eveite Mn2AsO5H by r²SCAN+U shifted to the HSE06 gap => refractive index at 589 nm (along a) 1.74, refractive index at 589 nm (along b) 1.76, refractive index at 589 nm (along c) 1.75; vs experiment: refractive index 1.715 (eveite, at 589 nm, orthorhombic crystal)
tetragonal Au3V2 (space group P4/nmm, tetragonal) by r2SCAN meta-GGA => mean Bader charge (V) 1.10 e, mean Bader charge (Au) -0.73 e
hexagonal Ni5Zr (space group P6/mmm, hexagonal) by r2SCAN meta-GGA => mean Bader charge (Zr) 1.77 e, mean Bader charge (Ni) -0.35 e
orthorhombic Al4Ir2Y (space group Pnma, orthorhombic) by r2SCAN meta-GGA => states at the Fermi level 0.50 per eV per atom